Simulation summary

Within anisotropic Eliashberg theory in PBEsol, AuSb3 [R-3m] is found to have a Tc obtained by solving the anisotropic Eliashberg equations of 4.1 K. As measured, Au0.25Sb0.75 (alloy, simple cubic, Pm-3m) has a superconducting temperature of 6.7 K (metastable phase). monoclinic LaBrCl₂ [P2₁/m, no. 11] was studied in r2SCAN+rVV10, where its mass density equals 4.35 g/cm3, its decomposition energy ΔEd (compound minus competing phases) equals -2 meV atom⁻¹ and its cohesive energy per atom equals 4.77 eV atom⁻¹. Ba2Cd3Sb4 [C222] was studied in r2SCAN, where its mass density equals 6.24 g/cm3, its decomposition energy ΔEd (compound minus competing phases) equals 115 meV atom⁻¹, its cohesive energy per atom equals 2.56 eV atom⁻¹ and its density of states at the Fermi level equals 0.49 per eV per atom. anticotunnite Cs₂S was studied in the Bethe-Salpeter equation (on r2SCAN's bands), where its BSE binding energy of the lowest singlet exciton equals 0.372 eV.